The (10-10) surface of InHf5 in P-62m, No. 189 (t_film = 4.7 Å) was studied in BEEF-vdW, where its vacuum work function equals 3.6 eV.

TaCuSrS4 in P2_1/m, No. 11 was studied in PBEsol (remark: doubtful), where its directional harmonic mean hole mass ⟨1/m_h*⟩⁻¹ equals 2.233 m0.